{"formula": "K2LiPaTe4", "sg": "P2/m, monoclinic", "xc": "r²SCAN+rVV10", "hole mass (at 9° from the normal to the bc plane) [m_e]": 1.3, "hole mass (along b) [m_e]": 3.1, "hole mass (at 9° from c) [m_e]": 3.8}
{"formula": "Ag2FeNpO6", "sg": "C2/m", "xc": "r²SCAN+U", "hole mass (at 16° from the normal to the bc plane) [m_e]": 2.7, "hole mass (at 16° from c) [m_e]": 3.4, "hole mass (along b) [m_e]": 3.7}
{"formula": "RbK3Mg2Sn2", "sg": "Pm, monoclinic", "xc": "DFT-r2SCAN", "hole mass (at 5° from [10−1]) [m_e]": 0.65, "hole mass (along b) [m_e]": 1.2, "hole mass (at 6° from [101]) [m_e]": 3.9}
{"formula": "potassium erbium double sulfate", "sg": "P21/c, monoclinic", "xc": "DFT-r2SCAN", "hole mass (at 7° from a) [m_e]": 17, "hole mass (at 7° from the normal to the ab plane) [m_e]": 25, "hole mass (along b) [m_e]": 25}
{"formula": "Cs2Li2PuO6", "sg": "R-3m, rhombohedral", "xc": "DFT-r2SCAN", "hole mass (in the ab plane) [m_e]": 7.0, "hole mass (along c) [m_e]": 6.7}
{"formula": "C9H14Br5Cu2N", "sg": "P-1", "xc": "r²SCAN+rVV10", "hole mass (at 2° from [1−1−1]) [m_e]": 2.4}
{"formula": "RaSr2Se3", "sg": "P-3m1, trigonal", "xc": "r²SCAN+rVV10", "hole mass (in the ab plane) [m_e]": 0.91, "hole mass (along c) [m_e]": 0.86}
{"formula": "PaCl3", "sg": "Cmcm, orthorhombic", "xc": "r²SCAN+rVV10", "hole mass (along c) [m_e]": 19, "hole mass (along a) [m_e]": 32}
{"formula": "Li2NdDyO2Se2", "sg": "P4mm, tetragonal", "xc": "DFT-r2SCAN", "hole mass (in the ab plane) [m_e]": 0.60, "hole mass (along c) [m_e]": 1.6}
{"formula": "C17H18O", "sg": "P-1, triclinic", "xc": "r²SCAN+rVV10", "hole mass (at 20° from the normal to the bc plane) [m_e]": 9.2, "hole mass (at 15° from [11−1]) [m_e]": 14, "hole mass (at 11° from [011]) [m_e]": 27}
{"formula": "tantalite-(Mn) (manganese tantalate)", "xc": "r²SCAN+U", "hole mass (along c) [m_e]": 8.4}
{"formula": "Nd2US5", "sg": "Pnma, orthorhombic", "xc": "DFT-r2SCAN", "hole mass (along b) [m_e]": 1.2, "hole mass (along c) [m_e]": 6.9, "hole mass (along a) [m_e]": 26}
{"formula": "antipolar orthorhombic hafnium oxide", "xc": "DFT-r2SCAN", "hole mass (along c) [m_e]": 1.9, "hole mass (along a) [m_e]": 2.9, "hole mass (along b) [m_e]": 11}
{"formula": "BaCoSbO5", "sg": "C2/c", "xc": "r²SCAN+U", "hole mass (along a) [m_e]": 1.5, "hole mass (along b) [m_e]": 6.2, "hole mass (normal to the ab plane) [m_e]": 18}
{"formula": "CsMn2F6", "sg": "Imma, orthorhombic", "xc": "r²SCAN+U", "hole mass (along b) [m_e]": 0.88, "hole mass (along c) [m_e]": 0.91, "hole mass (along a) [m_e]": 1.4}
{"formula": "Ca2PtRhO6", "sg": "C2/m, monoclinic", "xc": "DFT-r2SCAN", "hole mass (along b) [m_e]": 1.8, "hole mass (at 16° from the normal to the bc plane) [m_e]": 13, "hole mass (at 16° from c) [m_e]": 22}